Simulation summary

As2Se3 (space group C2/m), interstitial Ag
functional: r2SCAN+rVV10
distance from the Ag atom to its nearest neighbour, Se (charge +1): 2.73 Å
distance from the Ag atom to its nearest neighbour, Se (charge -1): 2.67 Å
distance from the Ag atom to its nearest neighbour, As (charge -3): 2.54 Å